Compound	System	Functional	Remark	Energy to form the defect with net charge 0 and H2 intact [eV]
an interstitial H2 molecule in amorphous InGaZnO4 of low density (5.53 g/cm³)	mean over sites beside voids, Fermi level at the conduction band minimum, against H2 gas	HISS	a learned potential made the glass; not checked against measurements	0.01